Simulation summary

According to DFT-PBEsol, In3GaAs4 (space group Amm2) (remark: without LO-TO splitting) has a maximum zone-center phonon frequency (no LO-TO splitting) of 229 cm^-1.